r²SCAN run on hexagonal intermetallic La₂₃HfAl₇₂ in #187 finished: net spin moment = 0.00 μB per atom
r²SCAN+rVV10 run on rhombohedral InSbSi₂Te₆ in #146 finished: formation energy = -0.22 eV/atom
r²SCAN run on orthorhombic erbium platinum silicide ErPtSi in #62 finished: bulk modulus B_0 = 148 GPa
r²SCAN run on rhombohedral niobium carbide Nb₃C₂ in #166 finished: atomic volume = 13.0 A^3/atom
r²SCAN+rVV10 run on tetragonal ordered GeTe₀.₈Se₀.₂ in #139 (remark: with spin-orbit coupling) finished: E_hull (compound itself excluded from the hull) = 72 meV/atom
r²SCAN run on Ba3Si6O9N4 in P3, (20-21) surface finished: surface energy per unit area = 1.40 J m⁻²
HSE06 run on orthorhombic strontium tin oxide Sr₄SnO₆ in #64 finished: computed VBM–CBM gap = 4.73 eV
r²SCAN run on orthorhombic intermetallic BaIrZn₃ in #74 finished: atomic volume = 22.5 A^3/atom
r²SCAN run on cubic nickel zinc antimonide NiZnSb in #216, B interstitial finished: V(host + one B atom) − V(host) = 17.2 Å3, difference in total cell magnetic moment (with minus without one interstitial B atom) = 0.00 μB
GGA-PBEsol run on NaSrFeF6 in P212121 (remark: the magnetic order is undecided) finished: net spin moment = 0.28 μB per atom
r²SCAN run on tetragonal iron rhodium boride Fe₂RhB₂ in #127, (301) face finished: surface energy per unit area = 2.27 J m⁻²
r²SCAN run on Sr2Rh3 in Cmce, (010) surface finished: H adsorption energy (r2SCAN) = -0.767 eV, CO adsorption energy (r2SCAN) = -3.13 eV, r²SCAN adsorption energy difference ΔE_H − ΔE_CO = 2.36 eV
r²SCAN+rVV10 run on tetragonal intermetallic Sr₂AgZn₇ in #115 finished: formation energy = -0.21 eV/atom
r²SCAN+U run on triclinic neodymium bismuth chromium oxide Nd₈BiCr₇O₂₄ in #2, (023̄) face finished: surface energy per unit area = 1.20 J m⁻²
r²SCAN+U run on trigonal NiGeTeO₆ in #163 finished: density ρ = 6.19 g/cc, E_hull (compound itself excluded from the hull) = 18 meV/atom
r²SCAN run on rhombohedral Hf₄C₃N in #166 finished: γ (most stable face and termination) = 1.82 J m⁻², work function of the most stable termination of the lowest-energy surface = 3.25 eV